{"formula": "Rh2Pd", "sg": "P-3m1", "case": "(0001) surface, 6.6-Å-thick slab", "xc": "r2SCAN+SOC", "surface energy [J/m²]": 2.5}